Computed values

gaseous MgBr by PBE0-D3(BJ) → d(Mg-Br), centre to ligand 2.363 Å, IAO charge on the central Mg 0.85 e, Q<sub>Bader</sub> of the central Mg 0.85 e